DFT results

HSE06 predicts that a pair made of a F-on-O substitution and a F-on-O substitution in hafnium zirconate in Pc (polar orthorhombic phase, Hf and Zr in alternate (001) planes, charge -1, spin 1/2, on the O site with 1 Hf and 2 Zr at a mean 2.11 Å and the O site with 1 Hf and 2 Zr at a mean 2.11 Å, about C1 symmetry, nucleus: Hf with 7 O at 2.04 to 2.23 Å, 3.5 Å from the atom with the most spin) (remark: this charge is never the stable one) has a net spin on the atom (in its Voronoi cell) of 0.058 electrons, a net p spin on the atom (in its PAW sphere) of 0.001 electrons and a net d spin on the atom (in its PAW sphere) of 0.040 electrons.

r2SCAN on HSE06 geometries gives a pair made of a Ti-on-Al substitution and a Mg-on-Al substitution in 2H-aluminium nitride (charge +1, spin 1/2, about Cs symmetry, nucleus: Ti with 4 N at 1.88 to 1.93 Å, part of the defect, 4.99 Å from the atom with the most spin) a net spin on the atom (in its Voronoi cell) of 0.002 electrons.

DD-PBE0 on HSE06 geometries predicts that a Re-on-Si substitution in zinc-blende SiGe (an ordered alloy, charge +1, spin 1, about Td symmetry, nucleus: Ge with 3 Si at 2.41 Å and 1 Re at 2.46 Å, 2.46 Å from the atom with the most spin, mean of 4 alike) has a net spin on the atom (in its Voronoi cell) of -0.002 electrons.

r2SCAN on HSE06 geometries predicts that a pair made of a Si-on-Hf substitution and a Mg-on-Hf substitution in monoclinic hafnium dioxide (charge -1, spin 1/2, about C1 symmetry, nucleus: Si with 5 O at 1.67 to 1.84 Å, part of the defect, 1.72 Å from the atom with the most spin) (remark: this charge is never the stable one) has a net spin on the atom (in its Voronoi cell) of -0.004 electrons.

PBEsol on HSE06 geometries gives a Cd-on-Si substitution in 4H-carborundum (4H polytype, charge 0, spin 1, on the hexagonal site of Si, about Cs symmetry, nucleus: Si with 4 C at 1.85 to 1.89 Å, 1.85 Å from the atom with the most spin, mean of 2 alike) a net spin on the atom (in its Voronoi cell) of 0.014 electrons.

PBEsol on HSE06 geometries gives Au on Si's site next to In on Si's site in diamond cubic Si in Fd-3m (charge -1, spin 1/2, about Cs symmetry, nucleus: Si with 3 Si at 2.32 to 2.35 Å and 1 Au at 2.35 Å, 4.13 Å from the atom with the most spin) a net spin on the atom (in its Voronoi cell) of 0.015 electrons.

PBEsol on HSE06 geometries gives a Mo-on-Ti substitution in tetragonal strontium titanium oxide in I4/mcm (charge 0, spin 1, about C4h symmetry, nucleus: Ti with 6 O at 1.93 to 2.00 Å, 3.93 Å from the atom with the most spin, mean of 4 alike) (remark: some of the distortion may be the host's own) a net spin on the atom (in its Voronoi cell) of 0.056 electrons.

PBEsol on HSE06 geometries gives a pair made of the Y vacancy and a N-on-O substitution in cubic yttrium(III) oxide in Ia-3 (charge -1, spin 1/2, on the Y site with 6 O at a mean 2.28 Å, about C1 symmetry, nucleus: Y with 6 O at 2.24 to 2.33 Å, 5.0 Å from the atom with the most spin) (remark: this charge is never the stable one) a net spin on the atom (in its Voronoi cell) of 0.002 electrons.

r2SCAN on HSE06 geometries gives a pair made of the Cu interstitial and a Ge-on-Si substitution in low quartz (silicon(IV) oxide) (charge +2, spin 1/2, about C1 symmetry, nucleus: O with 2 Si at 1.65 to 1.67 Å and 1 Cu at 2.24 Å, 2.24 Å from the atom with the most spin) a net spin on the atom (in its Voronoi cell) of 0.044 electrons.

DD-PBE0 on HSE06 geometries predicts that an Ag-on-Ti substitution in rutile (titanium(IV) oxide) (charge 0, spin 1/2, about D2h symmetry, nucleus: Ti with 6 O at 1.92 to 2.02 Å, 2.97 Å from the atom with the most spin, mean of 2 alike) (remark: this charge is never the stable one) has a net spin on the atom (in its Voronoi cell) of 0.010 electrons.

r2SCAN on HSE06 geometries predicts that an Os-on-Si substitution in beta-trisilicon tetranitride in P63/m (charge -1, spin 1/2, about Cs symmetry, nucleus: Os with 5 N at 1.89 to 2.46 Å, part of the defect and with the most spin) has a net spin on the atom (in its Voronoi cell) of 0.630 electrons.

HSE06 gives a pair made of a Zr-on-La substitution and a Si-on-La substitution in A-type lanthanum(III) oxide (charge +1, spin 1/2, about Cs symmetry, nucleus: Zr with 5 O at 2.04 to 2.45 Å and 1 Si at 3.09 Å, part of the defect and with the most spin) (remark: this charge is never the stable one) a net spin on the atom (in its Voronoi cell) of 0.527 electrons, a net s spin on the atom (in its PAW sphere) of 0.064 electrons, a net p spin on the atom (in its PAW sphere) of -0.001 electrons, a net d spin on the atom (in its PAW sphere) of 0.295 electrons and a net f spin on the atom (in its PAW sphere) of 0.001 electrons.

HSE06 gives a Tc-on-Zr substitution in baddeleyite (zirconium oxide) (charge -3, spin 1, about C1 symmetry, nucleus: Tc with 4 O at 1.98 to 2.13 Å and 2 Zr at 2.71 to 2.75 Å, part of the defect and with the most spin) (remark: this charge is never the stable one; the ground state is unsure) a net spin on the atom (in its Voronoi cell) of 1.869 electrons, a net s spin on the atom (in its PAW sphere) of 0.010 electrons, a net p spin on the atom (in its PAW sphere) of 0.003 electrons and a net d spin on the atom (in its PAW sphere) of 1.686 electrons.

r2SCAN on HSE06 geometries predicts that a pair made of a lattice vacancy and P at a substitutional site in diamond-cubic germanium in Fd-3m (at the measured lattice, charge 0, spin 1/2, about Cs symmetry, nucleus: Ge with 3 Ge at 2.47 to 2.56 Å, 3.51 Å from the atom with the most spin, mean of 2 alike) (remark: probably depends on the cell's size; sensitive to the k-mesh) has a net spin on the atom (in its Voronoi cell) of 0.038 electrons.

PBEsol on HSE06 geometries gives Zn on Sn's site next to a vacancy of O in rutile SnO2 in P42/mnm (charge +1, spin 1/2, about Cs symmetry, nucleus: Sn with 6 O at 2.06 to 2.08 Å, 4.82 Å from the atom with the most spin, mean of 2 alike) a net spin on the atom (in its Voronoi cell) of 0.000 electrons.

r2SCAN on HSE06 geometries gives a pair made of Sn at a substitutional site and Mg at a substitutional site in diamond (carbon) (charge +2, spin 1, about C3v symmetry, nucleus: Sn with 6 C at 2.01 to 2.29 Å and 1 Mg at 2.25 Å, part of the defect, 2.01 Å from the atom with the most spin) (remark: probably depends on the cell's size) a net spin on the atom (in its Voronoi cell) of 0.014 electrons.

r2SCAN on HSE06 geometries predicts that N on P's site next to a vacancy of P in zinc-blende InP in F-43m (charge 0, spin 1/2, about C1 symmetry, nucleus: In with 3 P at 2.58 to 2.66 Å and 1 In at 3.24 Å, 4.24 Å from the atom with the most spin) (remark: this charge is never the stable one) has a net spin on the atom (in its Voronoi cell) of 0.078 electrons.

r2SCAN on HSE06 geometries predicts that a pair made of a Zn-on-Ga substitution and a Mg-on-Ga substitution in zinc-blende gallium monophosphide (charge -1, spin 1/2, about Cs symmetry, nucleus: P with 3 Ga at 2.33 to 2.35 Å and 1 Mg at 2.48 Å, 4.05 Å from the atom with the most spin) (remark: probably depends on the cell's size) has a net spin on the atom (in its Voronoi cell) of 0.048 electrons.

PBEsol on HSE06 geometries predicts that Rh on Zn's site in wurtzite ZnO in P63mc (charge +2, spin 1/2, about Cs symmetry, nucleus: Rh with 5 O at 1.89 to 2.05 Å, part of the defect and with the most spin) has a net spin on the atom (in its Voronoi cell) of 0.563 electrons.

HSE06 predicts that a pair made of the H interstitial and a Li-on-Ga substitution in monoclinic gallia (charge 0, spin 1/2, on the Ga site with 4 O at a mean 1.84 Å, about C1 symmetry, nucleus: Ga with 4 O at 1.83 to 1.86 Å, 3.28 Å from the atom with the most spin) has a net spin on the atom (in its Voronoi cell) of -0.002 electrons, a net s spin on the atom (in its PAW sphere) of -0.001 electrons, a net p spin on the atom (in its PAW sphere) of -0.002 electrons and a net d spin on the atom (in its PAW sphere) of 0.001 electrons.

HSE06 gives a pair made of a Cd-on-Ga substitution and a Cd-on-Ga substitution in hexagonal gallium mononitride (charge -1, spin 1/2, about Cs symmetry, nucleus: Cd with 4 N at 2.15 to 2.19 Å, part of the defect, 2.19 Å from the atom with the most spin, the higher in isotropic coupling's size of 2 such) a net spin on the atom (in its Voronoi cell) of 0.030 electrons, a net s spin on the atom (in its PAW sphere) of -0.010 electrons, a net p spin on the atom (in its PAW sphere) of 0.013 electrons, a net d spin on the atom (in its PAW sphere) of 0.032 electrons and a net f spin on the atom (in its PAW sphere) of 0.003 electrons.

PBEsol on HSE06 geometries predicts that F on O's site next to N on O's site in θ-Al2O3 in C2/m (charge +1, spin 1/2, on the O site with 3 Al at a mean 1.83 Å and the O site with 3 Al at a mean 1.79 Å, about C1 symmetry, nucleus: F with 2 Al at 1.80 to 2.09 Å, part of the defect, 2.79 Å from the atom with the most spin) has a net spin on the atom (in its Voronoi cell) of 0.004 electrons.

HSE06 predicts that an Y-on-Ge substitution in rutile germanium oxide (charge 0, spin 1/2, about Cs symmetry, nucleus: Y with 8 O at 2.05 to 3.02 Å, part of the defect, 2.3 Å from the atom with the most spin) has a net spin on the atom (in its Voronoi cell) of -0.005 electrons, a net s spin on the atom (in its PAW sphere) of -0.001 electrons, a net p spin on the atom (in its PAW sphere) of -0.005 electrons and a net d spin on the atom (in its PAW sphere) of -0.006 electrons.

r2SCAN on HSE06 geometries gives an Al-on-Si substitution in zirconium(IV) silicate in I41/amd (charge +1, spin 1, about C2 symmetry, nucleus: Zr with 8 O at 2.06 to 2.30 Å, 2.22 Å from the atom with the most spin, mean of 2 alike) (remark: a lower, rearranged state exists) a net spin on the atom (in its Voronoi cell) of -0.012 electrons.